DFT results

| Crystal | Symmetry | Case | Functional | Remark | Result |
|---|---|---|---|---|---|
| monoclinic Y4SnSbSeS | P2/m | - | vdW-DF2 | - | cell volume per atom 28.4 Å^3/atom |
| Y5GeTe4 | - | slab cut parallel to the (001) plane, ≈9-Å-thick layer | TASK | - | workfunction 2.22 eV |
| tetragonal TiPd9Te2 | P4/mmm | neutral Ti antisite on the Te site (Ti_Te), 24-atom supercell, referenced to the pure elements | DFT (PBEsol) | - | ΔE_f -1.63 eV |
| monoclinic Hf2TiS4Se2 | C2/m | - | GW (G0W0 from r²SCAN) | - | calculated minimum direct band gap 1.384 eV |
| α-Mg3N2 | - | Sn on the Mg site (Sn_Mg), substituted fraction x = 1/24 | MS-PBEl | doubtful: it includes the strain energy of another functional's geometry | substitutional energy 3.32 eV |
| trigonal ZrTaSe2Te2 | P-3m1 | neutral Ta antisite on the Te site (Ta_Te), 24-atom simulation cell | optB88-vdW | - | electronic DOS in a window of about ±0.4 eV centered on the Fermi energy 0.464 states/eV per atom |
| cubic Ba2YHfO6 | Fm-3m | neutral Y antisite on the Ba site (Y_Ba), 40-atom simulation cell | DFT (PBEsol) | - | electronic DOS in a window of about ±0.4 eV centered on the Fermi energy 0.698 states/eV per atom |
| monoclinic PdAu2Cu2Zn2 | C2/m | - | DFT (r2SCAN) | - | formation enthalpy -0.20 eV atom⁻¹ |
| tetragonal ordered Sr0.5Ca0.5RhGe | P4mm | - | DFT (LDA) | - | electronic DOS in a window of about ±0.4 eV centered on the Fermi energy 0.593 states/eV per atom |
| In5As4Sb | Imm2 | (100) surface, 6.6 Å film | hybrid DFT (HSE06) | doubtful: it includes the strain energy of another functional's geometry | surface energy σ 0.53 J m-2 |
| TiNbWN3 | P-6 | neutral W vacancy, 36-atom cell | HSE12s | doubtful: the average over energy may be far from the value at the Fermi level itself, and can even change the other way | electronic DOS in a window of about ±0.4 eV centered on the Fermi energy 0.115 states/eV per atom |
| cubic PtAg3 | Pm-3m | In on the Ag site (In_Ag), substituted fraction x = 1/24 | DFT (PBEsol) | - | electronic DOS in a window of about ±0.4 eV centered on the Fermi energy 0.272 states/eV per atom |
| Mo4C3 | R3m | (11-20) surface, 4.5 Å film | DFT (PBEsol) | - | workfunction 4.33 eV |
| orthorhombic Ti2CoNiSi2 (010) surface | Pmc2_1 | 6.9 Å thin film | DFT (PBEsol) | - | workfunction 3.92 eV |
| H4Hg2N2BrCl | Pmm2 | - | HSE06+D3 | - | calculated VBM–CBM gap 3.57 eV |
| hexagonal BaFe2Al9 | P6/mmm | - | DFT (r2SCAN) | - | electronic DOS in a window of about ±0.4 eV centered on the Fermi energy 0.564 states/eV per atom |
| ScNi | Pm-3m | (110) surface, 4.4 Å film | TM | - | workfunction 3.33 eV |
| monoclinic Fe2Ir (001) surface | C2/m | 17.5 Å thin film | hybrid DFT (HSE06) | - | calculated VBM–CBM gap 0.00 eV |
| tetragonal In2Ga3AlSb6 | P-4m2 | - | GW (G0W0 from r²SCAN) | - | calculated widest gap in the density of states around E_F 0.754 eV; calculated highest occupied to lowest unoccupied eigenvalue gap 0.754 eV |
| orthorhombic Ta5NbMo6 | Immm | - | DFT (PBEsol) | - | electronic DOS in a window of about ±0.4 eV centered on the Fermi energy 0.707 states/eV per atom; G_Hill 90.31 GPa; VRH-averaged elastic modulus E 241.3 GPa; Hill-averaged Poisson ratio 0.336; polycrystalline longitudinal sound velocity 5.233 km/s; transverse sound velocity v_t of the polycrystalline aggregate 2.601 km/s |
| trigonal B3P2Sb | P3m1 | Si on the P site (Si_P) (site 4 of 4), substituted fraction x = 1/16 | vdW-DF2 | doubtful: it includes the strain energy of another functional's geometry | substitutional energy 0.58 eV |
| trigonal Ta3Nb4N7 | P3m1 | Bi on the Nb site (Bi_Nb) (site 2 of 4), x_Bi = 25% | hybrid DFT (HSE06) | - | calculated highest occupied to lowest unoccupied eigenvalue gap 0.000 eV |
| monoclinic ordered WSSe0.5Te0.5 | Cm | two-dimensional crystal, 2 monolayers | DFT (LDA) | - | m_e* 0.45 m_e |
| trigonal CdHgZnTe3 (11-20) surface | P3m1 | 9.0 Å thin film | WC | doubtful: it includes the strain energy of another functional's geometry | surface energy σ 0.21 J m-2 |